Calculated properties

Crystal	Case	Theory	Remark	O K-edge absorption onset shift relative to the same atom without the defect [eV]	O K-edge absorption centroid shift relative to the same atom without the defect [eV]
amorphous InGaZnO4 (cooled at 3 K/ps)	O atom (of a hydroxyl; neighbours Zn at 2.13 Å (which has 5 O), In at 2.21 Å (5 O), In at 2.49 Å (6 O); H at 0.970 Å; 0.97 Å from the defect) at interstitial H (charge +1; as a hydroxyl; nearest metals Zn at 2.4 Å, Zn at 2.5 Å, In at 2.6 Å, In at 2.8 Å and Ga at 3.3 Å)	r2SCAN with a full core hole	such values missed their lab check; a learned potential made the glass	2.03	0.76